DFT results

Calculations on antimony trisulfide (100) on yttrium fluoride (010) with r²SCAN+rVV10 yield a work of separation per unit area of 0.29 J m⁻², a d_min (film–substrate) of 2.84 Å and an interfacial dipole shift of -0.57 eV.
With r²SCAN+rVV10, we obtain for Si3Ge(112) [diamond structure (110)] on aluminum phosphide (110) a work of separation per unit interface area of 2.64 J m⁻², a closest approach of atoms across the junction of 2.29 Å and a potential step due to the interface dipole of 0.38 eV.